DFT results

CdHg<sub>5</sub>S<sub>4</sub>Te<sub>2</sub> (P3m1, #156) (uniaxially strained by +3% along [11-20], zero transverse strain) was studied in PBEsol, where its energy relative to the unstrained structure equals 5.446 meV/atom and its uniaxial normal stress (compression negative) equals 2.016 GPa.